Computed values

Q: What does ωB97M(2)//PBE0-D3(BJ) give for the gas-phase reaction CH2CHI → C2H2 + HI (remark: the same calculation in ωB97M-V missed its lab check on main-group barriers)?
A: The ΔH‡ at 298 K for one step is 279.1 kJ mol⁻¹.

Task: estimate the PW6B95-D3(BJ)//ωB97X-D3(BJ) result for the gas-phase reaction CH3C(O)OH + Si(OCH3)(OSiH3)3 → CH3OH + Si(OSiH3)3(OC(O)(CH3)) (second reactant: a molecular model of a methoxy group; surface modeled: silica) (remark: not checked against measurements).
Answer: enthalpy of activation at 298 K (singlet pathway, from separated reactants) 18.7 kJ mol⁻¹

Task: estimate the PBE0-D3(BJ) result for the gas-phase reaction BEtCl2 → BHCl2 + C2H4 (remark: the same calculation in ωB97M-V missed its lab check).
Answer: enthalpy of activation, ΔH‡, at T = 298 K for one step 177.7 kJ mol⁻¹ and activation entropy ΔS‡ at T = 298 K and p = 1 bar for a single step -15 J/(mol K)

Task: estimate the CCSD(T)//ωB97X-D3(BJ) result for the reaction of SiHCl3 with HN(CH3)2 to form SiHCl2N(CH3)2 and HCl in the gas phase (remark: the same calculation in ωB97M-V missed its lab check on activation energies).
Answer: enthalpy of activation at 298 K (singlet pathway, from separated reactants) 14.6 kJ mol⁻¹

Q: What does PBE0-D3(BJ)//ωB97X-D3(BJ) give for the gas-phase protolysis Ni(CH2CHCH2)Cp + N2H4 → Ni(CH2CHCH2)(NH2NH) + CpH (remark: the same calculation in ωB97M-V missed its lab check on activation energies)?
A: The enthalpy of activation at 298 K (singlet pathway, from separated reactants) is 91.7 kJ mol⁻¹.

Q: What does PW6B95-D3(BJ)//ωB97X-D3(BJ) give for GaF3 + Si2H6 → Ga(SiH3)F2 + SiH3F (silylation, gas phase) (remark: not checked against measurements)?
A: The enthalpy of activation at 298 K (singlet pathway, from separated reactants) is 25.3 kJ mol⁻¹.

Q: What does PBE0-D3(BJ)//ωB97X-D3(BJ) give for MoO2F2 + SiH2Cl2 → MoO2(SiHCl2)F + HF (silylation, gas phase) (remark: not checked against measurements)?
A: The enthalpy of activation at 298 K (singlet pathway, from separated reactants) is 157.2 kJ mol⁻¹.

Task: estimate the PBE0-D3(BJ) result for the gas-phase reaction Ca(OiPr)2 → Ca(OH)(OiPr) + propene (remark: not checked against measurements).
Answer: enthalpy of activation, ΔH‡, at T = 298 K for one step 261.9 kJ mol⁻¹ and activation entropy ΔS‡ at T = 298 K and p = 1 bar for a single step 4 J/(mol K)

Task: estimate the CCSD(T)//ωB97X-D3(BJ) result for the gas-phase reaction between WOF4 and HCl yielding the addition product W(OH)ClF4 (remark: not checked against measurements; its basis overbinds saddles with such heavy atoms, so the barrier is probably too low).
Answer: enthalpy of activation at 298 K (singlet pathway, from separated reactants) 91.6 kJ mol⁻¹

Q: What does ωB97M(2)//ωB97M-V give for the gas-phase reaction SiClI3 → SiClI + I2 (remark: the same calculation in ωB97M-V missed its lab check on main-group barriers)?
A: The ΔH‡ at 298 K for one step is 321.5 kJ mol⁻¹.

Task: estimate the PW6B95-D3(BJ)//ωB97X-D3(BJ) (ωB97X-V for some structures) result for the bimolecular gas-phase exchange MoOF4 + Si2H6 → MoH(O)F3 + SiH3SiH2F (remark: not checked against measurements).
Answer: enthalpy of activation at 298 K (singlet pathway, from separated reactants) 72.0 kJ mol⁻¹

Q: What does r2SCAN-D4//ωB97X-D3(BJ) give for the gas-phase silylation Ni(CH2CHCH2)Cp + SiH4 → Ni(SiH3)Cp + CH3CHCH2 (remark: not checked against measurements)?
A: The activation enthalpy ΔH‡ at 298 K for the triplet pathway from isolated reactants is 107.0 kJ mol⁻¹.

Task: estimate the ωB97M-V//PBE0-D3(BJ) in PySCF result for the gas-phase reaction Se(iPr)2 → SeH(iPr) + propene (remark: not checked against measurements).
Answer: enthalpy of activation, ΔH‡, at T = 298 K for one step 257.9 kJ mol⁻¹

Task: estimate the CCSD(T)//ωB97X-D3(BJ) result for the gas-phase reaction NH3 + SiH(NH2)3 → H2 + Si(NH2)4 (second reactant: a molecular model of a hydride on nitride; surface modeled: silicon nitride) (remark: not checked against measurements).
Answer: enthalpy of activation at 298 K (singlet pathway, from separated reactants) 141.5 kJ mol⁻¹

Q: What does r2SCAN-D4//PBE0-D3(BJ) give for the gas-phase reaction Ta(NMe2)5 + NH3 → Ta(NH2)(NMe2)4 + HNMe2 (remark: not checked against measurements; the barrier from the reactants' complex may be much higher)?
A: The ΔH^‡ at 298 K for one step, referenced to isolated reactants is 16.3 kJ mol⁻¹.

Task: estimate the r2SCAN-D4//ωB97X-D3(BJ) result for the abstraction Ga(CH3)3(g) + OH(g) → Ga(CH2)(CH3)2(g) + H2O(g) (remark: the same calculation in ωB97M-V missed its lab check on activation energies).
Answer: enthalpy barrier at 298 K with respect to the free reactants on the doublet potential energy surface -80.0 kJ mol⁻¹